First-principles data

CpH adsorbed on Ru(10-15) / rev-vdW-DF2 / adsorption zero-point energy difference, adsorbed minus free state: 0.02 eV / total net Bader charge summed over the adsorbate atoms: -0.26 e / adsorbate-induced work function change, one adsorbate per 1.35 nm²: -0.41 eV / maximum harmonic vibrational wavenumber of the adsorbate: 3095 cm-1
N$_2$O on Ir(111) / rev-vdW-DF2 / adsorption zero-point energy difference, adsorbed minus free state: -0.02 eV / total net Bader charge summed over the adsorbate atoms: -0.64 e / adsorbate-induced work function change, one adsorbate per 1.03 nm²: 0.33 eV / maximum harmonic vibrational wavenumber of the adsorbate: 1536 cm-1
SiHF$_3$ on Mo(111) / rev-vdW-DF2 (remark: some starts fell apart, so it may be short-lived) / adsorption zero-point energy difference, adsorbed minus free state: 0.01 eV / total net Bader charge summed over the adsorbate atoms: -0.12 e / adsorbate-induced work function change, one adsorbate per 1.2 nm²: -0.63 eV / maximum harmonic vibrational wavenumber of the adsorbate: 2292 cm-1
CH$_3$C(CH$_3$)O adsorbed on Si-terminated TiSi$_2$(111) (Strukturbericht C54) / rev-vdW-DF2 / adsorption zero-point energy difference, adsorbed minus free state: 0.05 eV / total net Bader charge summed over the adsorbate atoms: -1.32 e / adsorbate-induced work function change, one adsorbate per 1.36 nm²: -0.36 eV / maximum harmonic vibrational wavenumber of the adsorbate: 3010 cm-1
SiCl$_2$I$_2$ on the Mo/Si-terminated (110) surface of tetragonal MoSi$_2$ / rev-vdW-DF2 / adsorption zero-point energy difference, adsorbed minus free state: -0.01 eV / total net Bader charge summed over the adsorbate atoms: -0.71 e / adsorbate-induced work function change, one adsorbate per 1.25 nm²: 0.55 eV / maximum harmonic vibrational wavenumber of the adsorbate: 468 cm-1
iPr-dad adsorbed on Co/Si-terminated CoSi2(110), iPr-dad: 1,4-diisopropyl-1,4-diazabutadiene / rev-vdW-DF2 / adsorption zero-point energy difference, adsorbed minus free state: 0.06 eV / total net Bader charge summed over the adsorbate atoms: -1.40 e / adsorbate-induced work function change, one adsorbate per 1.62 nm²: -0.94 eV / maximum harmonic vibrational wavenumber of the adsorbate: 3047 cm-1
AlH$_2$F on Rh(111) / rev-vdW-DF2 (remark: a bond is so stretched that an adsorbate may be little more than its pieces) / adsorption zero-point energy difference, adsorbed minus free state: 0.03 eV / total net Bader charge summed over the adsorbate atoms: 0.90 e / adsorbate-induced work function change, one adsorbate per 1.01 nm²: 0.39 eV / maximum harmonic vibrational wavenumber of the adsorbate: 1854 cm-1
Hacac adsorbed on Ni/Si-terminated NiSi(111), Hacac: acetylacetone (enol) / rev-vdW-DF2 / adsorption zero-point energy difference, adsorbed minus free state: 0.01 eV / total net Bader charge summed over the adsorbate atoms: -2.51 e / adsorbate-induced work function change, one adsorbate per 1.16 nm²: -0.48 eV / maximum harmonic vibrational wavenumber of the adsorbate: 3629 cm-1